Crystal  Space group  Method  g(E_F) [per eV per atom]
monoclinic V2PtTe6  C2/m, #12  r²SCAN+rVV10  0.25
hexagonal Cu3SeS  P6_3mc, #186  r²SCAN  0.57